Computed values

Crystal; Symmetry; Theory; Formation energy [eV per atom]; experiment
orthorhombic SbSI; Pnma, #62; DFT-r2SCAN; -0.37; SbSI (phase not stated): formation enthalpy -25.4 kcal/mol (vapour pressure measurement)
monoclinic LaCoInO5; P2_1/c, #14; r2SCAN+U; -2.06; -
ZnMo3N6; R3m; DFT-r2SCAN; -0.41; -
orthorhombic BaLa2Ge5; Fdd2, #43; DFT-HSE06; -0.72; -
Sc4C2OCl2; P63mc; DFT-r2SCAN; -1.87; -
CuSc2Te2F4; Cmcm; r2SCAN+rVV10; -2.77; -
monoclinic Lu2RuO5; P2_1/c, #14; DFT-r2SCAN; -2.77; -
tetragonal NdZr3Ta2; P4/mmm, #123; DFT-r2SCAN; 0.23; -
tetragonal BaZrP2; P4/nmm, #129; DFT-r2SCAN; -1.35; -
MoMnSb2; P63/m; r2SCAN+rVV10; 0.05; -
monoclinic La3Au5Si2; P2_1/c, #14; DFT-r2SCAN; -0.85; -
rhombohedral BaSr2MnPHF4; R3m, #160; DFT-r2SCAN; -2.85; -